Computed values

Calculations on Na2MgRhO4 in P2/m with DFT (r2SCAN) yield an electrons per atom (filled shells, Rh 4d) of 7.0, a band centre from the Fermi level (filled shells, Rh 4d) of -3.29 eV, an electrons per atom (filled shells, O 2p) of 5.1 and a band centre from the Fermi level (filled shells, O 2p) of -3.32 eV.
With DFT (r2SCAN), we obtain for MnSc$_{6}$Sb$_{2}$ in No. 189 a states at the Fermi level per eV per atom of its element (Sc 3d) of 0.58, a states at the Fermi level per eV per atom of its element (Mn 3d) of 0.14, a states at the Fermi level per eV per atom of its element (Sb 5s) of 0.002 and a states at the Fermi level per eV per atom of its element (Sb 5p) of 0.043.
With DFT (r2SCAN), we obtain for Au$_{7}$La$_{3}$Si$_{4}$ in No. 12 a states at the Fermi level per eV per atom of its element (La 5d) of 0.63, a states at the Fermi level per eV per atom of its element (La 4f) of 0.077, a states at the Fermi level per eV per atom of its element (Au 5d) of 0.090 and a states at the Fermi level per eV per atom of its element (Si 3p) of 0.35.
With DFT (r2SCAN), we obtain for MgPd2CuGa2 in P-3m1 a states at the Fermi level per eV per atom of its element (Pd 4d) of 0.19, a states at the Fermi level per eV per atom of its element (Cu 3d) of 0.089, a states at the Fermi level per eV per atom of its element (Ga 4s) of 0.084 and a states at the Fermi level per eV per atom of its element (Ga 4p) of 0.37.
Experimentally, CdAs2 (I4122) has a density of 5.86 g/cm³ (293 K). With r2SCAN+rVV10, we obtain for CdAs$_{2}$ in No. 98 a shear modulus of 21.9 GPa, a Young's modulus of 57.0 GPa, a Poisson ratio of 0.30, a density of 5.83 g/cm³, a hydrostatic bulk modulus of 46.7 GPa and a universal anisotropy index of 3.1.
Calculations on the 119Sn Mössbauer spectrum of Hf4SnPN2 in P-6m2 with DFT (r2SCAN) yield an isomer shift against CaSnO3 or SnO2 (Sn) of 1.95 mm/s, a quadrupole splitting (Sn) of 1.89 mm/s, a field gradient Vzz (Sn) of -22.8 ×10²¹ V/m² and a field gradient's asymmetry (Sn) of 0.00.
With DFT (r2SCAN), we obtain for Ni$_{2}$TbB$_{2}$C in No. 139 a field gradient Vzz (Ni) of 2.77 ×10²¹ V/m², a field gradient's asymmetry (Ni) of 0.00, a quadrupole coupling size (Ni) of 10.9 MHz, a highest NQR line (Ni) of 5.43 MHz, a field gradient Vzz (B) of -1.22 ×10²¹ V/m² and a field gradient's asymmetry (B) of 0.00.
Calculations on FeAcN$_{3}$ in No. 12 with DFT (r2SCAN) yield a Neel temperature of 64 K, a mean field temperature of 993 K, a Curie Weiss temperature of -1060 K, a magnon bandwidth of 271 meV, a fastest magnon speed of 110 km/s and a slowest magnon speed of 36 km/s.
With DFT (r2SCAN), we obtain for HoTmO$_{4}$H$_{2}$ in No. 6 a formation energy of -2.93 eV/atom.
Calculations on AgSe in No. 15 with DFT (r2SCAN) yield an elastic constant (C44) of 10.5 GPa, an elastic constant (C55) of 30.5 GPa, an elastic constant (C66) of 13.6 GPa, an elastic constant (C15) of -30.7 GPa, an elastic constant (C25) of -7.8 GPa and an elastic constant (C35) of -28.5 GPa.
With DFT (r2SCAN), we obtain for ZnCu$_{6}$Mg$_{5}$ in No. 71 a permittivity at 633 nm (ε1) of -10 and a permittivity at 633 nm (ε2) of 20.
Calculations on Al$_{4}$Pt$_{2}$Co in No. 166 with DFT (r2SCAN) yield a states at the Fermi level per eV per atom of its element (Co 3d) of 0.35, a states at the Fermi level per eV per atom of its element (Pt 5d) of 0.085 and a states at the Fermi level per eV per atom of its element (Al 3p) of 0.13.